DFT results

Calculations on Ag₈Al (I4/mmm) (+3% (110) biaxial strain) with EAM (force field) (remark: without LO-TO splitting) yield a highest-frequency Γ mode without LO–TO splitting of 222 cm⁻¹.
With DFT-HSE06, we obtain for Nb₂Fe (P3̄m1) (remark: doubtful: a missing or small moment may come from starting with too little spin, or none; without LO-TO splitting) a highest-frequency Γ mode without LO–TO splitting of 261 cm⁻¹.
With PET-OMat-S+D3(BJ) (machine-learned potential), we obtain for As₂Se₅ (Fdd2) (remark: without LO-TO splitting) a highest-frequency Γ mode without LO–TO splitting of 286 cm⁻¹.
Calculations on Sr2BiNbO6 (R-3) with MACE-MPA-0 (machine-learned potential) (remark: without LO-TO splitting) yield a highest-frequency Γ mode without LO–TO splitting of 685 cm⁻¹.
Calculations on VPbO₂ (R3̄m) (uniaxial [112̄0] strain of -1%) with DFT-PBEsol (remark: without LO-TO splitting) yield a highest-frequency Γ mode without LO–TO splitting of 479 cm⁻¹.
Calculations on BaBiO₂Cl (Cmcm) with DFT-r2SCAN (remark: without LO-TO splitting) yield a highest-frequency Γ mode without LO–TO splitting of 563 cm⁻¹.
Calculations on Al3PAs2 (I-4m2) with PET-OMat-S (machine-learned potential) (remark: without LO-TO splitting) yield a highest-frequency Γ mode without LO–TO splitting of 418 cm⁻¹.
Calculations on TiAs₂O₆F₂ (P3̄m1) (at the lattice parameters of HfAs₂O₆F₂) with HSE06+D3 (remark: without LO-TO splitting) yield a highest-frequency Γ mode without LO–TO splitting of 1000 cm⁻¹.
With rVV10, we obtain for LuSbI₆ (C2) (-1% (001) biaxial strain) (remark: without LO-TO splitting) a highest-frequency Γ mode without LO–TO splitting of 154 cm⁻¹.
With SG4, we obtain for D022 VNi₃ (I4/mmm) (remark: without LO-TO splitting) a highest-frequency Γ mode without LO–TO splitting of 279 cm⁻¹.
Calculations on Na₂MgZrSe₄ (P2/m) (under biaxial strain of +1% in the (010) plane, other dimensions fixed) with DFT-r2SCAN (remark: without LO-TO splitting) yield a highest-frequency Γ mode without LO–TO splitting of 271 cm⁻¹.
Calculations on LaPdCu₂ (R3m) with SevenNet-l3i5 (machine-learned potential) (remark: without LO-TO splitting) yield a highest-frequency Γ mode without LO–TO splitting of 188 cm⁻¹.
When TiO2 (rutile, P42/mnm) is measured, the highest zone-centre phonon is 826 cm⁻¹ (single crystal, B2g mode). With DFT-PBEsol, we obtain for TiO₂ (Pna2₁) (remark: without LO-TO splitting) a highest-frequency Γ mode without LO–TO splitting of 995 cm⁻¹.
With DFT-HSE06, we obtain for BaAlGeF (P4/nmm) (remark: without LO-TO splitting) a highest-frequency Γ mode without LO–TO splitting of 335 cm⁻¹.
With r2SCAN+rVV10, we obtain for SnMoS4 (Cm) (remark: without LO-TO splitting) a highest-frequency Γ mode without LO–TO splitting of 384 cm⁻¹.
With PET-OMat-S (machine-learned potential), we obtain for SrPtAl₂ (R3m) (remark: without LO-TO splitting) a highest-frequency Γ mode without LO–TO splitting of 348 cm⁻¹.
With PET-OMAD-S (machine-learned potential), we obtain for NaLiGa₂S₄ (I4̄) (remark: without LO-TO splitting) a highest-frequency Γ mode without LO–TO splitting of 357 cm⁻¹.
Calculations on CuAlSTe (I212121) with DFT-r2SCAN (remark: without LO-TO splitting) yield a highest-frequency Γ mode without LO–TO splitting of 391 cm⁻¹.
With DFT-r2SCAN, we obtain for Ba3Sc4O9 (R-3) (remark: without LO-TO splitting) a highest-frequency Γ mode without LO–TO splitting of 725 cm⁻¹.
Calculations on YHfAl (P4/nmm) with DFT-PBEsol (remark: without LO-TO splitting) yield a highest-frequency Γ mode without LO–TO splitting of 258 cm⁻¹.
Calculations on Au₃GaAlSb₅ (R3m) (at the lattice parameters of In₃GaAlSb₅) with DFT-PBEsol (remark: without LO-TO splitting) yield a highest-frequency Γ mode without LO–TO splitting of 262 cm⁻¹.
Calculations on Mg₆Ga₃Si₂Ge (C2) with DFT-PBEsol (remark: without LO-TO splitting) yield a highest-frequency Γ mode without LO–TO splitting of 329 cm⁻¹.
With DFT-r2SCAN, we obtain for TiRh₅ (Cmmm) (uniaxial [001] strain of +1%) (remark: without LO-TO splitting) a highest-frequency Γ mode without LO–TO splitting of 257 cm⁻¹.
Calculations on SnP₃ (Pmm2) (at the lattice parameters of SnAs₃) with MACE-MPA-0 (machine-learned potential) (remark: doubtful: it relaxed to a cell whose proportions differ from the given one's by over 8%; without LO-TO splitting) yield a highest-frequency Γ mode without LO–TO splitting of 336 cm⁻¹.